Computed values

1. scandium rhodium iridium boride (ScRh2IrB) (space group P4/mmm), 193Ir Mössbauer spectroscopy: DFT (r2SCAN) quadrupole splitting (Ir) -3.19 mm/s, field gradient Vzz (Ir) -20.7 ×10²¹ V/m², field gradient's asymmetry (Ir) 0.00
2. H1 In1 O4 Se1 (space group P-1), Zr atom occupying an In lattice site, 2i, frac. coords. 0.31 0.69 0.49, growth conditions minimizing the defect's E_form: r2SCAN with HSE06 band edges formation energy with Fermi level in mid gap 0.80 eV
3. As1 Ba2 Te4 (space group P21/m): r2SCAN+rVV10 elastic constant (C46) -0.5 GPa
4. inverse spinel MgGa2O4 (space group P4122), Cl atom occupying an O lattice site, 8d (0.01, 0.26, 0.75), at the defect's most favourable chemical potentials: r2SCAN with HSE06 band edges (remark: further charges may be stable) formation energy with Fermi level in mid gap 0.91 eV
5. platinum germanide (Pt5Ge) (space group C2/m): DFT (r2SCAN) least unscreened plasma energy over polarisations 3.81 eV, lowest plasmon 23.67 eV
6. silver bismuth indium sulfide (Ag2BiInS4) (space group Pmn21): r2SCAN+rVV10 rms displacement along one axis at 0 K (Ag) 0.058 Å, rms displacement along one axis at 0 K (Bi) 0.042 Å, rms displacement along one axis at 0 K (In) 0.045 Å, rms displacement along one axis at 0 K (S) 0.058 Å
7. Ca4 N1 Si1 (space group Cmcm): r2SCAN+rVV10 formation energy -0.70 eV/atom
8. intermetallic Sc2CoNiGa (space group Imm2): r2SCAN + SOC orbital moments (spins along [0.12 1 0], Co) 0.027 μB, orbital moments (spins along c, Co) 0.024 μB
9. Cs2RbMgF6 (space group Fm-3m): DFT (r2SCAN) quadrupole coupling size (Rb) 0.603 MHz, highest NQR line (Rb) 0.301 MHz, field gradient Vzz (Mg) 0.032 ×10²¹ V/m², field gradient's asymmetry (Mg) 0.00, quadrupole coupling size (Mg) 0.152 MHz, highest NQR line (Mg) 0.046 MHz
10. As1 Ge1 Se1 (space group C2/m), Br atom occupying a Se lattice site: hybrid DFT (HSE06) transition level above valence band (+1/0) 0.78 eV, transition level below conduction band (+1/0) 0.30 eV, transition level above valence band (0/-1) 0.79 eV, transition level below conduction band (0/-1) 0.29 eV
11. Sr3GaP3 (space group Cmce), electrons: HSE06 + SOC highest power factor over relaxation time (300 K) 3.2 ×10¹⁰ W/(m K² s)
12. wadeite (K2ZrSi3O9), Nb atom occupying a Zr lattice site: r2SCAN with HSE06 band edges transition level above valence band (+1/0) 4.50 eV, transition level below conduction band (+1/0) 2.18 eV, transition level above valence band (0/-1) 5.71 eV, transition level below conduction band (0/-1) 0.97 eV